formula  system  functional  remark  result
reaction AlH3(N(CH3)3)* → AlH3* + N(CH3)3* on Al-terminated RuAl(100) precovered with 1.9 chd per nm²  1.61 nm² cell, chd: 1,3-cyclohexadiene  harmonic transition-state theory on rev-vdW-DF2  this method missed its lab check on clean surfaces' barriers; only an estimate, as no saddle converged; may be too fast, as any rise to the separated fragments isn't counted  decadic logarithm of the forward rate coefficient in s⁻¹ at 200 °C 4.7; decadic logarithm of the forward rate coefficient in s⁻¹ at 300 °C 6.4; decadic logarithm of the forward rate coefficient in s⁻¹ at 400 °C 7.7; common logarithm of the reaction probability per surface collision from the gas phase at 300 °C, layer blocking not included 0.0
surface reaction CH₃CH₂I(ad) → CH₃CHI(ad) + H(ad) on ethylbenzene-modified Mo(110) (1.7 molecules nm⁻²)  1.75 nm² cell, PhEt: ethylbenzene  harmonic transition-state theory on rev-vdW-DF2  this method missed its lab check on clean surfaces' barriers; the barrier may be far too high, as the path may not begin at the reactant's lowest pose; the layer rearranges into a higher form than its reference, and a lower one may exist; the search may have missed a lower arrangement of the layer; the path may rise further; only an estimate, as no saddle converged; further bonds break past the saddle  decadic logarithm of the forward rate coefficient in s⁻¹ at 200 °C -4.7; decadic logarithm of the forward rate coefficient in s⁻¹ at 300 °C -1.6; decadic logarithm of the forward rate coefficient in s⁻¹ at 400 °C 0.6
c-[CCCHCH(O)CH]* → CHCCCHCHO* on Ir(100)  -  harmonic transition-state theory on optB88-vdW//rev-vdW-DF2  the same calculation in rev-vdW-DF2 missed its lab check on barriers  decadic logarithm of the forward rate coefficient in s⁻¹ at 200 °C 3.6; decadic logarithm of the forward rate coefficient in s⁻¹ at 300 °C 5.4; decadic logarithm of the forward rate coefficient in s⁻¹ at 400 °C 6.7; base-10 logarithm of the reverse reaction rate constant in s⁻¹ at 300 °C 0.9
splitting of SiCl₂N(CH₃)₂* into N(CH₃)₂* and SiCl₂* on the Mo₅Si₃(110) surface with silicon as the outermost layer  -  harmonic transition-state theory on RPBE//rev-vdW-DF2  -  decadic logarithm of the forward rate coefficient in s⁻¹ at 200 °C 10.4; decadic logarithm of the forward rate coefficient in s⁻¹ at 300 °C 11.1; decadic logarithm of the forward rate coefficient in s⁻¹ at 400 °C 11.5; log10 of the reverse rate constant in s⁻¹ at 300 °C, per site at unit coverages 4.6
reaction Pt(CH3)3(Cp)* → Pt(CH2)(CH3)2(Cp)* + H* on Si-terminated PtSi(011) (axes b < a < c) precovered with 3.8 CH3 per nm²  in-plane cell area 1.58 nm²  harmonic transition-state theory on RPBE//rev-vdW-DF2  may be too fast, as any rise to the separated fragments isn't counted; the reactant is unbound in this method, so this means little  decadic logarithm of the forward rate coefficient in s⁻¹ at 200 °C -2.7; decadic logarithm of the forward rate coefficient in s⁻¹ at 300 °C 0.3; decadic logarithm of the forward rate coefficient in s⁻¹ at 400 °C 2.4
the reaction AlCl3* → AlCl2* + Cl* on Al/Ni-terminated NiAl(110) precovered with 3.0 Me-amd per nm²  1.64 nm² cell, Me-amd: N,N'-dimethylacetamidinate  harmonic transition-state theory on RPBE//rev-vdW-DF2  may be too fast, as any rise to the separated fragments isn't counted; the reactant is unbound in this method, so this means little  decadic logarithm of the forward rate coefficient in s⁻¹ at 200 °C 10.0; decadic logarithm of the forward rate coefficient in s⁻¹ at 300 °C 10.4; decadic logarithm of the forward rate coefficient in s⁻¹ at 400 °C 10.7
the reaction SiH3N(CH3)2* → SiH2N(CH3)2* + H* on Co/Si-terminated CoSi(100) precovered with 4.3 PF3 per nm²  1.17 nm² cell  harmonic transition-state theory on optB88-vdW//rev-vdW-DF2  the same calculation in rev-vdW-DF2 missed its lab check on clean surfaces' barriers; an adsorbed state may be short-lived; may be too fast, as any rise to the separated fragments isn't counted  decadic logarithm of the forward rate coefficient in s⁻¹ at 200 °C 9.5; decadic logarithm of the forward rate coefficient in s⁻¹ at 300 °C 9.9; decadic logarithm of the forward rate coefficient in s⁻¹ at 400 °C 10.2
reaction Zr(CH3O)(MeCp)2(CH3)* → Zr(CH3O)(MeCp)(CH3)* + (MeCp)* on Al-terminated D023-ZrAl3(110)  -  harmonic transition-state theory on optB88-vdW//rev-vdW-DF2  the same calculation in rev-vdW-DF2 missed its lab check on barriers; the saddle is mainly another motion than the bond's breaking  decadic logarithm of the forward rate coefficient in s⁻¹ at 200 °C 4.2; decadic logarithm of the forward rate coefficient in s⁻¹ at 300 °C 5.8; decadic logarithm of the forward rate coefficient in s⁻¹ at 400 °C 6.9; log10 of the reverse rate constant in s⁻¹ at 300 °C, per site at unit coverages -0.7; log10 of the reactive sticking coefficient at 300 °C -2.0